Simulation summary

formula & space group & system & functional & remark & result & experimental value \\
\hline
Pt$_3$Y$_4$Nd$_3$ & P6$_3$mc & H interstitial & DFT-r2SCAN & 4f moments left out & binding energy of one added H atom 0.97 eV; volume that one added H atom takes up 1.9 Å³; change of the cell's net moment with one H atom added -1.07 μB & - \\
ZnMg$_2$Te$_3$O$_{12}$ & P2/c & - & DFT-HSE06 & - & net moment 0.0 μB per atom & - \\
LuLaB$_2$O$_6$ & P$\bar{1}$ & - & DFT-HSE06 & - & calculated least direct gap 6.61 eV & - \\
Si$_{15}$O$_8$N$_{14}$ & Cc & - & DFT-r2SCAN & - & net moment 0.0 μB per atom & - \\
sylvanite (AuAgTe$_4$) & - & - & r2SCAN+rVV10 & - & shear modulus 21 GPa; Young's modulus 53 GPa & - \\
carborundum & P4$_2$/mnm & - & DFT-r2SCAN & - & density 3.09 g/cm³; energy above competing phases 84 meV/atom; cohesive energy 6.36 eV/atom & SiC (phase not stated): cohesive energy 6.15 eV per atom; SiC (α (6H), P63mc): density 3.2 g/cm³ \\
TiCu$_2$O$_3$ (110) & P4/mmm & - & DFT-r2SCAN & - & surface energy 0.1 J/m² & - \\
Be$_{31}$CrC$_{16}$ & I$\bar{4}$3m & - & DFT-r2SCAN & - & density 2.61 g/cm³; energy above competing phases 76 meV/atom; cohesive energy 5.27 eV/atom; states at Fermi level 0.14 per eV per atom & - \\
Ga$_2$V$_2$C & P$\bar{3}$m1 & - & DFT-r2SCAN & - & net moment 0.0 μB per atom & - \\
Cu$_2$CoTi & Pmmn & - & DFT-r2SCAN & - & shear modulus 58 GPa; Young's modulus 156 GPa & - \\
GeB4O7 & P-1 & - & DFT-r2SCAN & - & energy of formation -2.3 eV per atom & - \\
ThTe$_4$ & P4/nbm & - & DFT-HSE06 & - & calculated band gap 1.1 eV & - \\
Sc$_2$BeTe$_4$ & Fd$\bar{3}$m & - & r2SCAN+rVV10 & - & density 5.24 g/cm³; cohesive energy 4.31 eV/atom; states at Fermi level 0.04 per eV per atom & - \\
Zn$_4$P$_2$BrCl & I$\bar{4}$2m & face: (0 0 1) & DFT-r2SCAN & - & mean surface energy of the equilibrium shape 0.44 J/m²; share of the equilibrium shape on its main form of face 36 %; flatness of the equilibrium shape 1.7; elongation of the equilibrium shape 1; sphericity of the equilibrium shape 0.90; formation energy of a 5 nm particle -0.532 eV per atom & - \\
BiInSmLa$_3$As$_3$ & P4/nmm & - & DFT-r2SCAN & 4f moments left out & net moment 0.0 μB per atom & - \\
MgSrTe$_2$ & P$\bar{3}$m1 & - & r2SCAN+rVV10 & - & binding energy of a hydrogen-like donor 44.8 meV; orbital radius of a hydrogen-like donor 11.0 Å; static permittivity that screens a point charge 14.1 & - \\
strontium digermanide (11$\bar{2}$2) & P$\bar{3}$m1 & - & DFT-r2SCAN & - & work function 3.1 eV & - \\
Al$_2$TaSc & I4/mmm & - & r2SCAN, from the Fermi surface & - & mean plasma frequency 4.03 eV & - \\
Ce$_3$Ge$_2$Si & Cmcm & - & DFT-r2SCAN & - & density 6.49 g/cm³; energy above competing phases 21 meV/atom; cohesive energy 4.87 eV/atom; states at Fermi level 0.69 per eV per atom & - \\
Sc$_2$TiC$_2$Bi$_2$ & R$\bar{3}$m & - & r2SCAN+D4 & - & bulk modulus 66 GPa & - \\
thulium oxide selenide & P$\bar{3}$m1 & H interstitial & the study of a defect (r2SCAN, against HSE06's band edges) & - & defect's formation energy in mid-gap, under the growth that favours it 1.30 eV; formation energy of interstitial H⁺ at the valence-band top 0.69 eV & - \\
Hg3Sc7N6 & P-3m1 & - & DFT-r2SCAN & - & volume 14 Å³ per atom & - \\
LiSr3GaAs2S2 & P2/m & neutral S vacancy, S-rich & DFT-r2SCAN & - & defect formation energy 5.3 eV & - \\
Hf$_2$CrN$_4$ & Pnma & neutral missing N atom & DFT-r2SCAN & - & change of the net moment by a vacancy 2.66 μB & - \\